First-principles data

TiCuAl2 (space group P4/mmm, No. 123) by the RPA on formation and cohesion (on PBEsol's orbitals) => RPA atomization energy per atom 3.88 eV atom⁻¹